DFT results

Compound; Symmetry; System; Method; E_vac − EF [eV]
PdBi; P63/mmc; (11-20) surface; r2SCAN; 4.4
Ti2Mn4Al3; P-3m1; (02-23) surface; r2SCAN; 3.7
Nb8Fe; Fmmm; (012) surface, no spin; r2SCAN; 3.6
Y4MgIr; F-43m, cubic; (1 1 0) surface; r2SCAN; 3.3
Zr4CuP; P4/mcc; (101) surface; r2SCAN; 3.4
NbNi2Al5; I4/mmm, tetragonal; (1 1 6) surface, treated as non-magnetic; r2SCAN+rVV10; 4.4
ScIn2; Cmmm, orthorhombic; (1 3 1) surface; r2SCAN; 4.1
La4SiO2; R-3m; (10-14) surface; r2SCAN+rVV10; 3.2
Ag3SnTe3; R-3, rhombohedral; (01-12) surface; r2SCAN+rVV10; 5.1
Cu7Ge3; C2/m, monoclinic; (1 1 -2) surface; r2SCAN; 4.7
Ba3IrN3; P63/m, hexagonal; (10-10) surface; r2SCAN; 2.2
Sc2Hf3Ge4; P21/c; (102) surface; r2SCAN; 3.9
Fe2Ni5Ga; Fmmm, orthorhombic; (1 1 0) surface; r2SCAN; 4.9
Rh3ZnAl2; P4/mmm, tetragonal; (1 0 2) surface; r2SCAN; 4.5
SiS; Pnma, orthorhombic; (1 0 0) surface; r2SCAN+rVV10; 4.0
BaZn3Al2; P6/mmm; (10-10) surface; r2SCAN+rVV10; 2.4
Y6In2N; Fm-3m, cubic; (1 1 0) surface; r2SCAN; 3.2
Hf2CuSi2; C2/m, monoclinic; (1 1 2) surface; r2SCAN; 4.4
Li2RuO3; C2/m; (021) surface; r2SCAN; 3.8
NaAuIn2; Cmcm, orthorhombic; (0 2 1) surface; r2SCAN+rVV10; 3.6
NiGa5; I4/mcm, tetragonal; (2 1 1) surface, treated as non-magnetic; r2SCAN; 4.3
Sc2AlSi; Amm2, orthorhombic; (1 1 0) surface; r2SCAN; 4.1
Sr2F5; Ibam, orthorhombic; (1 2 1) surface; r2SCAN; 8.3
Li2SrAg2; P4/mmm; (102) surface; PBEsol; 3.0
ZrTiInN; P-3m1, trigonal; (10-10) surface; r2SCAN; 3.8
HfTaN; P4/nmm, tetragonal; (1 1 0) surface; r2SCAN; 3.9
Cu13Si2; P-1, triclinic; (2 -1 0) surface; r2SCAN+rVV10; 5.0
Sc4OsPt3; P4/mmm; (104) surface; r2SCAN; 3.9
Ra2Ge; Fm-3m, cubic; (1 1 1) surface; r2SCAN; 1.9
PdAu3; I4/mmm; (111) surface; r2SCAN+rVV10; 5.2
BiPtSe; P213; (210) surface; r2SCAN+rVV10; 4.5
V6GeSi; Pm-3, cubic; (2 1 0) surface; r2SCAN; 4.2